DFT results

NbTa$_{2}$Ti$_{3}$C$_{6}$ [P2/m] by r2SCAN meta-GGA => energy of formation -0.94 eV/atom
4H-SnS$_{2}$, 2D sheet, 4 layers by HSE06@PBE (remark: doubtful) => ionization energy 7.16 eV; vs measured: SnS2 (P-3m1): ionisation energy 6.44 eV (single crystal, 300 K, slight surface contamination, possible band bending, XPS)
SnCdPSb [R3m], Se substitutional on P (SeP), 1 in 7 by PBE+D3(BJ) (remark: doubtful: it includes the strain energy of another functional's geometry) => substitution energy -0.90 eV
BiSbTe$_{3}$ [R3m], 2D sheet, 3 layers by r2SCAN+D3(BJ) => cleavage energy 0.33 J/m2
BeO [P4$_{2}$/mnm] by PBE+D3 => computed smallest direct gap 7.271 eV; vs measured: BeO (wurtzite, P63mc): band gap 10.59 eV
TaAlN$_{2}$O [Cc], W substitutional on Ta (WTa), 1 in 6 by DFT (PBE) => lattice constant a 9.970 Å, lattice constant b 6.111 Å, lattice constant c 5.427 Å, mean distance from the doped site to its 4 nearest neighbours 1.899 Å, change in volume per atom -0.231 %
GaAgCaSb$_{2}$ [P3m1], (11$\bar{2}$0) face, 4.5 Å film by PET-OMAD-S (machine-learned potential) => surface energy 0.42 J/m2
MoSe$_{2}$, 2D sheet by HSE06 hybrid DFT => electron affinity 3.61 eV